Pb2SeS (P4/mmm)
functional: LDA
excess enthalpy over a mechanical mixture of Fm$\bar{3}$m PbSe and Fm$\bar{3}$m PbS: 12.86 meV/atom